[DFT-r2SCAN] ordered Hf₀.₅Zr₀.₅C (space group P6̄m2, No. 187): density of states within about 0.2 eV of the Fermi energy = 0.149 states/eV per atom
[DFT (LDA)] ScCu₂InO₄ (space group P3̄m1, No. 164) (remark: doubtful): static dielectric constant κ = 10.9
[revTPSS] cubic CsO₄Cl (space group F4̄3m, No. 216), (001) surface, 16.2 Å film (remark: doubtful: it includes the strain energy of another functional's geometry): surface formation energy = 0.03 J/m2
[DFT-PBEsol] CoCu (space group P-6m2): softest optical mode frequency at q = 0 (negative if unstable) = 123.2 cm^-1